Calculated properties

We ran DFT-HSE06 on a nearest-neighbor Ba_Hf–Ti_Hf pair in monoclinic hafnium oxide (most favourable atomic arrangement for each defect charge) (remark: the supercell may bias an open shell's anisotropy; not checked against measurements) and found that its lowest principal value of the elastic dipole (positive if it expands the crystal) (charge -3, Fermi level at the valence band top) is 16.9 eV, its middle principal value of the elastic dipole (positive if it expands the crystal) (charge -3, Fermi level at the valence band top) is 22.1 eV and its highest principal value of the elastic dipole (positive if it expands the crystal) (charge -3, Fermi level at the valence band top) is 43.9 eV.

When a nearest-neighbor P_C–Sc_Si pair in 4H-silicon carbide (most favourable atomic arrangement for each defect charge) is calculated with DFT-HSE06 (remark: not checked against measurements), the lowest principal value of the elastic dipole (positive if it expands the crystal) (charge 0) is 16.4 eV, the middle principal value of the elastic dipole (positive if it expands the crystal) (charge 0) is 35.6 eV and the highest principal value of the elastic dipole (positive if it expands the crystal) (charge 0) is 35.6 eV.